DFT results

atomic Rh bound to the iodine-modified Rh(111) surface (4.0 I adatoms per nm²), supercell area of 1.01 nm² by RPBE//rev-vdW-DF2 (remark: the same calculation in rev-vdW-DF2 missed its lab check on clean surfaces) => formation energy with solid elemental Rh as reference 1.03 eV, adsorption energy difference from the bare surface (positive if weaker) -0.33 eV
interstitial oxygen in amorphous indium gallium zinc oxide (In:Ga:Zn = 1:1:2), site forming a peroxide in charge state 0, one O bonded to two Ga (1.89 and 1.97 Å), the other to Zn (2.10 Å) and In (2.14 Å) by HSE (remark: a learned potential made the glass; not checked against measurements, and a related check on crystals missed; the RPA puts such levels lower in energy; one site in one model; includes a lasting rearrangement of the glass) => E_CBM - E(0/2-) 1.10 eV
gaseous TaF(NH2), name: amidofluorotantalum by ωB97M-V//ωB97X-D3(BJ) (remark: a ground state's spin is unsure) => energy of the relaxed cation relative to the cation at the neutral geometry -0.25 eV, anion relaxation energy (E_relaxed − E_neutral geometry) -0.11 eV
HCOOH on β-Si3N4(0001) with 6.0 F and 6.0 NH per nm², molecularly adsorbed at 0.67 per nm² by RPBE-D3//r2SCAN+rVV10 (remark: not checked against measurements) => binding energy to the surface (negative if bound) -0.46 eV
gas-phase dissociation AlMe(OH2)⁺ → Al(OH2)⁺ + CH3 by ωB97M-V//ωB97X-D3(BJ) (remark: not checked against measurements) => reaction energy for dissociation at 0 K 1.33 eV
ruthenium metal (P6_3/mmc), atomic O adsorbate on the (0001)-oriented surface, hcp-site O halfway across the terrace, with 3 O–Ru bonds to terrace atoms, one O for every 8.1 Å of step, close-packed, square-faceted A step on unreconstructed vicinal (01-19) with alternating A and B steps an average of 10.5 Å apart by GGA-PBEsol => vertical distance above the unrelaxed terrace plane 1.12 Å, nearest O–Ru separation 1.98 Å
Ni(CH2CHCH2)2* on the Ni-terminated δ-Ni2Si(100) surface (axes b < a < c) by detailed balance with unit sticking on optB88-vdW//rev-vdW-DF2 (remark: the same calculation in rev-vdW-DF2 missed its lab check on binding energies) => log10 of the desorption rate constant in s⁻¹ at 200 °C -10.6, log10 of the desorption rate constant in s⁻¹ at 300 °C -5.6, log10 of the desorption rate constant in s⁻¹ at 400 °C -2.1
wurtzite Al0.75Sc0.25N with Mg on 8.33% of the cation sites and Ti on 8.33% of the cation sites, stress-free, one quasi-random Al28Sc12Ti4Mg4N48 cell by r2SCAN+rVV10 => √(C33^D/ρ) 8.65 km s⁻¹